intermetallic Ca3Mg4La in P4/mmm | r²SCAN | formation energy -0.08 eV per atom
intermetallic IrRh2Pt in P4/mmm | LDA (remark: doubtful: it includes the strain energy of another functional's geometry) | formation energy -0.03 eV per atom
yttrium antimonide Y2Sb in P4/nmm | LDA (remark: doubtful: it includes the strain energy of another functional's geometry) | formation energy -0.91 eV per atom
intermetallic BaSr4Ca in P4/mmm | HSE06 (remark: doubtful: it includes the strain energy of another functional's geometry) | formation energy 0.02 eV per atom